{"compound": "α-cristobalite SiO2(101) surface with 4.9 single silanol groups per nm²", "system": "band of the Si-O stretch of OH bonded to Si (mixed with the bend of OH bonded to Si; motion of the slab's own bonds; the higher in wavenumber of 2 such; 2 modes per cell) at the reacting site before the step O-H* + Hf(MeCp)2Me(OMe) → O-Hf(MeCp)2Me* + MeOH, 1.6 nm² per periodic cell", "method": "rev-vdW-DF2", "remark": "not checked against measurements", "IR band intensity per simulation cell (electric field along the surface normal) [km/mol]": 9.3}